DFT results

Within r²SCAN+rVV10 with HSE06 band edges, F-43m AlSb(111)B on R-3 MgTiO3(0001) is found to have a VBO (AlSb − MgTiO₃) of 4.42 eV and a CBO (AlSb − MgTiO₃) of 0.71 eV.
Within r²SCAN+rVV10 with HSE06 band edges, a film of AlF₃(011̄2) on PbSe(100) is found to have a VBO (AlF₃ − PbSe) of -9.18 eV.